Relaxed structures from a DFT study of Sn on Ga's site at the perfect basal screw dislocation in GaN (P63mc)

They can include metastable forms and reference structures, such as a clean host or a free molecule. Learned potentials proposed many of the starting structures, and made any amorphous part.

The defect in the dipole's cell (Ga287N288Sn, charge +1), relaxed in r2SCAN:
576
Lattice="16.6421 -15.5336 1.5917 16.5744 15.5336 -1.592 0 0 12.7345" pbc="T T T"
N 23.267 7.453 -0.691
Ga 10.368 8.076 -0.623
N 12.208 7.449 -0.473
Ga 21.429 8.101 -0.518
N 21.436 10.049 -0.496
Ga 12.215 10.663 -0.484
N 21.433 4.872 -0.413
Ga 12.22 5.498 -0.416
N 17.739 7.458 -0.409
Ga 15.898 8.091 -0.399
N 15.902 10.041 -0.401
Ga 17.74 10.681 -0.397
Ga 21.404 2.924 -0.255
N 15.905 4.864 -0.314
Ga 17.738 5.511 -0.325
N 17.736 12.631 -0.322
Ga 15.899 13.265 -0.296
N 12.203 2.263 -0.183
N 17.721 2.273 -0.137
Ga 15.887 2.916 -0.145
N 15.918 -0.32 0.141
Ga 17.737 0.328 0.123
N 21.452 -0.324 0.212
Ga 12.237 0.318 0.182
N 3.86 2.276 0.209
Ga 29.749 2.913 0.195
N 17.762 -2.907 0.331
Ga 15.921 -2.27 0.303
N 26.006 2.244 0.341
N 12.244 -2.917 0.39
Ga 21.456 -2.283 0.431
N 10.428 -0.323 0.378
Ga 23.262 0.328 0.384
Ga 10.411 -2.266 0.532
Ga 7.609 2.903 0.562
N 7.612 4.854 0.613
Ga 26.052 5.494 0.623
N 10.403 -5.495 0.652
Ga 23.305 -4.867 0.669
N 23.293 -2.908 0.651
N 27.016 -5.504 0.947
Ga 6.7 -4.843 0.936
Ga 24.203 8.093 0.88
N 6.69 -2.891 0.964
Ga 24.221 2.899 0.998
N 24.218 4.843 0.966
Ga 9.443 5.486 0.967
N 9.432 7.441 0.954
Ga 27.03 -2.279 1.073
N 20.502 7.459 1.086
Ga 13.136 8.084 1.126
N 13.14 10.033 1.113
Ga 20.505 10.683 1.113
N 28.858 -2.921 1.207
Ga 4.854 -2.268 1.174
N 27.047 -0.331 1.232
N 9.392 2.249 1.244
N 13.147 4.859 1.199
Ga 20.499 5.514 1.182
N 14.977 7.452 1.193
Ga 18.661 8.097 1.176
N 18.665 10.045 1.186
Ga 14.979 10.673 1.193
Ga 6.644 0.351 1.318
N 18.665 4.871 1.271
Ga 14.981 5.503 1.265
N 14.978 12.623 1.28
Ga 18.66 13.269 1.278
N 4.838 -0.318 1.391
Ga 28.861 0.315 1.419
N 20.47 2.269 1.376
Ga 13.133 2.912 1.399
Ga 18.643 2.922 1.431
N 32.538 -0.319 1.458
Ga 1.151 0.328 1.482
N 14.967 2.27 1.461
N 15.003 -13.265 1.724
N 18.682 -0.319 1.733
Ga 14.991 0.322 1.714
Ga 18.68 -12.612 1.753
N 13.171 -0.323 1.789
Ga 20.5 0.336 1.754
N 28.813 2.26 1.776
Ga 4.794 2.925 1.841
N 18.696 -10.662 1.913
Ga 15.016 -10.031 1.921
N 15.005 -2.91 1.91
Ga 18.685 -2.271 1.914
Ga 26.992 2.91 1.941
N 13.179 -10.676 1.985
Ga 20.533 -10.024 2.001
N 15.007 -8.082 1.993
Ga 18.692 -7.442 2.01
N 18.695 -5.49 2.002
Ga 15.006 -4.86 1.995
N 20.526 -2.905 2.02
Ga 13.166 -2.272 1.956
N 24.298 -0.326 2.046
Ga 9.443 0.32 1.961
N 6.59 2.243 2.026
N 20.532 -8.074 2.099
Ga 13.168 -7.446 2.06
N 13.169 -5.499 2.075
Ga 20.533 -4.861 2.079
N 9.463 -8.091 2.23
N 9.462 -2.904 2.165
N 26.994 4.849 2.174
Ga 6.662 5.486 2.195
Ga 24.237 -7.456 2.306
N 24.244 -5.498 2.278
Ga 9.472 -4.852 2.257
Ga 24.252 -2.276 2.25
N 7.634 -5.49 2.506
Ga 26.083 -4.867 2.525
Ga 7.639 -2.253 2.545
N 23.269 7.441 2.49
N 26.074 -2.912 2.619
N 10.388 4.85 2.598
Ga 23.27 5.491 2.573
Ga 10.367 8.078 2.56
N 23.195 2.229 2.726
N 12.208 7.449 2.71
Ga 21.432 8.094 2.663
N 21.436 10.044 2.687
Ga 12.214 10.664 2.699
N 3.923 -2.9 2.766
Ga 29.785 -2.276 2.826
N 7.686 -0.311 2.758
Ga 26.065 0.317 2.828
Ga 10.376 2.906 2.834
N 21.43 4.873 2.772
Ga 12.22 5.498 2.767
N 17.739 7.457 2.774
Ga 15.899 8.091 2.784
N 15.902 10.04 2.782
Ga 17.741 10.681 2.786
Ga 21.4 2.926 2.928
N 15.906 4.864 2.869
Ga 17.739 5.51 2.857
N 17.737 12.63 2.861
Ga 15.901 13.265 2.887
N 2.079 -0.315 3.047
N 29.789 -0.326 2.993
Ga 3.903 0.34 3.031
N 12.203 2.262 3
N 17.723 2.273 3.044
Ga 15.889 2.916 3.037
Ga 31.615 0.321 3.067
N 17.757 -13.259 3.322
Ga 15.928 -12.619 3.331
N 15.924 -0.319 3.322
Ga 17.749 0.327 3.298
N 21.447 -0.323 3.392
Ga 12.236 0.318 3.365
N 3.86 2.276 3.393
Ga 29.748 2.913 3.377
N 15.937 -10.67 3.499
Ga 17.773 -10.026 3.51
N 17.765 -2.905 3.512
Ga 15.924 -2.269 3.485
Ga 23.252 0.345 3.479
N 26.003 2.244 3.528
N 21.462 -10.657 3.594
Ga 12.254 -10.032 3.6
N 17.769 -8.076 3.595
Ga 15.93 -7.443 3.585
N 15.931 -5.494 3.588
Ga 17.768 -4.857 3.585
N 12.243 -2.918 3.574
Ga 21.459 -2.278 3.61
N 10.427 -0.323 3.562
N 12.238 -8.084 3.658
Ga 21.464 -7.446 3.704
N 21.468 -5.491 3.685
Ga 12.242 -4.864 3.672
Ga 10.411 -2.267 3.716
Ga 7.609 2.903 3.746
Ga 10.399 -7.448 3.808
N 10.402 -5.499 3.835
Ga 23.307 -4.858 3.847
N 23.296 -2.899 3.825
N 7.613 4.854 3.797
Ga 26.053 5.496 3.806
N 23.301 -8.091 3.876
N 27.015 -5.501 4.129
Ga 6.7 -4.844 4.12
N 6.69 -2.892 4.147
Ga 9.444 5.487 4.15
N 9.431 7.442 4.137
Ga 24.202 8.09 4.06
Ga 24.223 2.909 4.178
N 24.221 4.852 4.154
Ga 27.027 -2.276 4.251
N 20.502 7.461 4.27
Ga 13.136 8.084 4.309
N 13.141 10.033 4.295
Ga 20.505 10.682 4.295
N 28.857 -2.921 4.39
Ga 4.854 -2.268 4.358
N 27.043 -0.328 4.405
N 9.392 2.249 4.428
N 13.147 4.859 4.383
Ga 14.981 5.503 4.447
Ga 20.498 5.516 4.364
N 14.977 7.452 4.376
Ga 18.661 8.097 4.358
N 18.665 10.045 4.369
Ga 14.979 10.673 4.376
Ga 6.644 0.352 4.502
N 18.665 4.872 4.455
N 14.979 12.623 4.463
Ga 18.66 13.268 4.461
N 4.838 -0.318 4.575
N 32.541 -0.319 4.64
Ga 28.858 0.315 4.597
N 14.967 2.27 4.643
N 20.467 2.274 4.563
Ga 13.133 2.912 4.582
Ga 18.641 2.924 4.613
Ga 1.153 0.329 4.665
N 15.002 -13.264 4.908
Ga 18.68 -12.612 4.936
N 18.681 -0.318 4.915
Ga 14.993 0.322 4.894
Ga 20.497 0.34 4.924
N 13.172 -0.323 4.972
N 28.813 2.26 4.959
Ga 4.794 2.926 5.024
N 18.697 -10.662 5.096
Ga 15.016 -10.031 5.104
N 15.005 -2.91 5.092
Ga 13.167 -2.272 5.139
Ga 18.687 -2.27 5.095
Ga 9.443 0.32 5.144
Ga 26.993 2.911 5.119
N 13.179 -10.675 5.168
Ga 20.534 -10.023 5.184
N 15.006 -8.081 5.176
Ga 13.167 -7.446 5.243
Ga 18.693 -7.441 5.193
N 18.696 -5.489 5.185
Ga 15.006 -4.859 5.177
N 20.528 -2.902 5.202
N 24.301 -0.318 5.207
N 6.59 2.244 5.21
N 20.533 -8.073 5.281
N 13.169 -5.499 5.258
Ga 20.535 -4.859 5.259
N 9.462 -2.905 5.349
N 9.464 -8.09 5.414
Ga 9.471 -4.853 5.439
Ga 24.251 -2.267 5.422
N 26.995 4.851 5.358
Ga 6.663 5.488 5.378
Ga 24.237 -7.454 5.488
N 24.244 -5.495 5.459
N 7.634 -5.492 5.689
Ga 26.083 -4.864 5.707
Ga 7.64 -2.253 5.729
N 23.269 7.447 5.674
Ga 10.368 8.078 5.742
N 26.073 -2.908 5.801
N 10.389 4.851 5.782
Ga 23.269 5.499 5.753
Ga 21.431 8.098 5.846
N 3.923 -2.901 5.949
N 7.687 -0.311 5.941
N 23.193 2.244 5.917
N 12.208 7.449 5.894
N 21.436 10.047 5.87
Ga 12.216 10.663 5.881
Ga 29.787 -2.276 6.006
Ga 26.063 0.317 5.996
Ga 10.377 2.907 6.017
N 21.43 4.88 5.956
Ga 12.22 5.498 5.951
Ga 17.737 5.511 6.04
N 17.739 7.459 5.958
Ga 15.898 8.091 5.968
N 15.902 10.041 5.966
Ga 17.74 10.681 5.97
N 17.736 12.631 6.045
Ga 21.395 2.936 6.11
N 15.905 4.864 6.053
Ga 15.9 13.265 6.07
N 2.079 -0.315 6.231
N 29.793 -0.326 6.17
Ga 3.903 0.34 6.215
Ga 31.618 0.322 6.248
N 12.204 2.263 6.183
N 17.722 2.274 6.228
Ga 15.887 2.916 6.22
N 17.758 -13.259 6.506
Ga 15.928 -12.618 6.514
N 15.921 -0.32 6.504
Ga 12.237 0.318 6.548
Ga 17.742 0.328 6.476
N 21.441 -0.32 6.576
Ga 23.234 0.364 6.606
N 3.86 2.276 6.576
Ga 29.749 2.915 6.559
N 15.937 -10.669 6.682
Ga 17.774 -10.026 6.693
N 17.764 -2.905 6.693
Ga 15.923 -2.27 6.667
N 10.428 -0.323 6.745
N 26.007 2.246 6.712
N 21.463 -10.655 6.777
Ga 12.255 -10.031 6.783
N 12.239 -8.083 6.842
N 17.769 -8.076 6.778
Ga 15.929 -7.443 6.768
N 15.931 -5.493 6.771
Ga 17.768 -4.857 6.767
N 12.244 -2.917 6.757
Ga 21.459 -2.278 6.791
Ga 21.464 -7.447 6.887
N 21.469 -5.491 6.867
Ga 12.243 -4.863 6.855
Ga 10.411 -2.266 6.899
Ga 7.609 2.904 6.929
Ga 10.4 -7.445 6.99
N 10.403 -5.497 7.018
Ga 23.307 -4.858 7.026
N 23.298 -2.895 7.004
N 7.613 4.854 6.98
Ga 26.058 5.504 6.988
N 23.302 -8.089 7.059
Ga 24.202 8.095 7.243
N 27.016 -5.501 7.31
Ga 6.7 -4.844 7.302
N 6.69 -2.891 7.33
Ga 24.24 2.929 7.343
N 24.223 4.863 7.337
Ga 9.443 5.488 7.333
N 9.431 7.444 7.32
Ga 27.033 -2.28 7.428
Ga 4.854 -2.268 7.541
Ga 20.494 5.524 7.546
N 20.501 7.466 7.454
Ga 13.136 8.084 7.493
Ga 18.659 8.099 7.542
N 13.14 10.034 7.479
Ga 20.505 10.683 7.478
N 28.86 -2.921 7.572
N 27.059 -0.329 7.571
N 9.392 2.249 7.611
N 13.148 4.859 7.566
N 18.663 4.874 7.639
Ga 14.981 5.503 7.631
N 14.977 7.453 7.56
N 18.665 10.047 7.553
Ga 14.979 10.674 7.559
N 14.977 12.624 7.647
Ga 18.66 13.269 7.645
Ga 6.644 0.352 7.685
N 20.465 2.279 7.748
N 4.838 -0.318 7.758
N 32.539 -0.318 7.824
Ga 1.152 0.329 7.848
Ga 28.873 0.317 7.773
N 14.967 2.27 7.828
Ga 13.133 2.912 7.766
Ga 18.633 2.927 7.796
N 15.003 -13.264 8.091
Ga 18.68 -12.612 8.12
N 18.671 -0.319 8.097
Ga 14.993 0.322 8.078
Ga 20.474 0.348 8.091
N 28.814 2.261 8.142
N 13.172 -0.323 8.155
Ga 4.794 2.926 8.208
N 18.697 -10.661 8.28
Ga 15.017 -10.03 8.287
N 15.006 -2.91 8.275
Ga 13.167 -2.271 8.322
Ga 18.681 -2.272 8.277
Ga 9.444 0.32 8.328
Ga 26.996 2.919 8.3
N 13.18 -10.674 8.351
Ga 20.534 -10.022 8.368
N 15.007 -8.081 8.36
Ga 13.168 -7.445 8.426
Ga 18.691 -7.443 8.377
N 13.169 -5.498 8.441
N 18.694 -5.49 8.368
Ga 15.006 -4.859 8.361
Ga 20.532 -4.866 8.439
N 20.524 -2.908 8.379
N 24.336 -0.327 8.376
N 6.59 2.244 8.393
N 20.533 -8.071 8.465
N 9.462 -2.903 8.532
N 26.997 4.855 8.541
N 9.465 -8.084 8.597
N 24.243 -5.489 8.643
Ga 9.472 -4.851 8.622
Ga 24.263 -2.292 8.595
Ga 6.663 5.488 8.562
Ga 24.237 -7.452 8.671
N 7.634 -5.489 8.872
Ga 26.088 -4.868 8.89
Ga 7.64 -2.253 8.912
Ga 23.268 5.509 8.935
N 23.268 7.453 8.857
Ga 10.368 8.077 8.926
N 26.08 -2.91 8.982
N 10.388 4.851 8.965
Ga 21.429 8.1 9.031
N 3.922 -2.9 9.133
N 7.687 -0.31 9.125
N 23.196 2.316 9.11
N 21.427 4.891 9.14
Ga 12.22 5.498 9.134
N 12.208 7.449 9.077
N 17.739 7.459 9.142
N 15.902 10.041 9.15
N 21.436 10.048 9.054
Ga 12.216 10.664 9.066
Ga 29.785 -2.276 9.191
Ga 26.131 0.318 9.164
Ga 10.376 2.907 9.2
N 15.905 4.864 9.237
Ga 17.738 5.512 9.225
Ga 15.898 8.092 9.152
Ga 17.74 10.682 9.154
N 17.736 12.632 9.229
Ga 21.37 2.958 9.299
Ga 15.899 13.265 9.255
N 2.078 -0.315 9.415
N 29.787 -0.325 9.357
Ga 3.902 0.34 9.399
Ga 31.616 0.321 9.434
N 12.203 2.263 9.367
N 17.722 2.274 9.413
Ga 15.886 2.916 9.405
N 17.758 -13.259 9.689
Ga 15.929 -12.618 9.698
N 15.921 -0.32 9.689
Ga 12.237 0.318 9.732
Ga 17.741 0.328 9.665
Ga 29.75 2.914 9.743
N 21.369 -0.348 9.766
N 3.86 2.276 9.76
N 15.937 -10.669 9.866
Ga 17.773 -10.026 9.877
N 12.245 -2.917 9.94
N 17.765 -2.905 9.878
Ga 15.923 -2.27 9.852
N 10.428 -0.323 9.929
N 26.001 2.247 9.893
N 21.463 -10.655 9.961
Ga 12.259 -10.029 9.966
N 12.24 -8.082 10.025
N 17.769 -8.076 9.962
Ga 15.929 -7.443 9.952
N 15.93 -5.493 9.955
Ga 12.244 -4.862 10.039
Ga 17.767 -4.858 9.951
Ga 21.437 -2.317 9.98
Sn 23.277 0.378 9.961
Ga 21.464 -7.445 10.071
N 21.468 -5.485 10.053
Ga 10.411 -2.266 10.083
Ga 7.609 2.903 10.113
N 23.302 -8.088 10.242
Ga 10.402 -7.44 10.173
N 10.404 -5.493 10.201
Ga 23.308 -4.857 10.213
N 23.298 -2.879 10.191
N 7.612 4.854 10.163
Ga 26.068 5.516 10.172
Ga 24.202 8.095 10.43
N 27.016 -5.502 10.495
Ga 6.7 -4.843 10.487
N 6.69 -2.891 10.514
N 24.228 4.897 10.523
Ga 9.443 5.488 10.517
N 9.431 7.443 10.504
Ga 27.029 -2.278 10.619
Ga 24.258 2.988 10.561
N 20.501 7.466 10.639
Ga 4.854 -2.268 10.725
N 13.148 4.859 10.75
Ga 20.496 5.524 10.738
N 14.977 7.453 10.743
Ga 13.136 8.084 10.677
Ga 18.659 8.1 10.727
N 13.14 10.034 10.663
N 18.665 10.047 10.737
Ga 14.979 10.674 10.744
Ga 20.504 10.684 10.663
N 28.857 -2.919 10.757
N 27.043 -0.325 10.775
N 9.392 2.249 10.794
N 18.665 4.872 10.823
Ga 14.981 5.503 10.815
N 14.977 12.624 10.831
Ga 18.66 13.269 10.829
N 4.838 -0.318 10.942
Ga 6.644 0.352 10.869
N 20.464 2.268 10.932
Ga 13.132 2.912 10.95
N 32.538 -0.319 11.009
Ga 1.151 0.328 11.032
Ga 28.865 0.315 10.966
N 14.967 2.27 11.012
Ga 18.635 2.925 10.984
N 15.003 -13.264 11.275
Ga 18.68 -12.612 11.303
N 13.172 -0.323 11.339
N 18.661 -0.323 11.291
Ga 14.993 0.322 11.263
Ga 20.459 0.338 11.333
N 28.815 2.259 11.325
Ga 4.794 2.926 11.392
N 13.18 -10.675 11.535
N 18.697 -10.661 11.464
Ga 15.017 -10.03 11.471
N 15.007 -8.081 11.544
Ga 15.006 -4.859 11.545
N 15.006 -2.91 11.46
Ga 13.167 -2.271 11.506
Ga 18.677 -2.276 11.467
Ga 9.444 0.32 11.511
Ga 27 2.912 11.49
Ga 20.534 -10.023 11.551
N 20.532 -8.072 11.648
Ga 13.168 -7.445 11.611
Ga 18.691 -7.443 11.561
N 13.169 -5.498 11.625
N 18.693 -5.491 11.553
Ga 20.531 -4.868 11.633
N 20.52 -2.91 11.577
N 6.589 2.244 11.576
N 9.463 -2.904 11.716
N 24.323 -0.36 11.684
N 26.996 4.851 11.723
Ga 6.663 5.487 11.745
N 9.468 -8.077 11.78
N 24.243 -5.49 11.827
Ga 9.472 -4.852 11.807
Ga 24.259 -2.318 11.817
Ga 24.236 -7.453 11.855
N 7.634 -5.489 12.056
Ga 26.089 -4.874 12.077
Ga 7.64 -2.253 12.096
N 10.388 4.851 12.149
Ga 23.266 5.51 12.133
N 26.083 -2.919 12.17
N 3.922 -2.899 12.316
N 7.686 -0.31 12.308
N 23.2 2.205 12.259
Ga 29.784 -2.276 12.377
Ga 26.098 0.325 12.393
Ga 10.376 2.907 12.384
N 29.787 -0.326 12.544
N 2.078 -0.315 12.599
Ga 3.902 0.34 12.582
Ga 31.614 0.321 12.618
N 17.757 -13.259 12.873
Ga 15.928 -12.619 12.882
N 15.937 -10.67 13.05
N 21.462 -10.656 13.144
Ga 17.773 -10.027 13.062
N 17.769 -8.076 13.146
Ga 15.929 -7.444 13.136
N 15.93 -5.494 13.139
Ga 17.766 -4.858 13.137
Ga 12.258 -10.031 13.152
N 12.239 -8.083 13.209
N 21.466 -5.494 13.238
Ga 12.243 -4.863 13.223
Ga 21.463 -7.449 13.256
N 23.302 -8.09 13.426
Ga 10.401 -7.443 13.362
